Simulation summary

formula  system  method  Na–Sb nearest-neighbour bond length for charge 0 [Å]  displacement of Na from the lattice site in charge state 0 [Å]  Na–Sb nearest-neighbour bond length for charge -2 [Å]  displacement of Na from the lattice site in charge state -2 [Å]
zinc-blende aluminum antimonide  Na(Al)  DD-RSH-CAM  2.95  1.08  2.74  0.58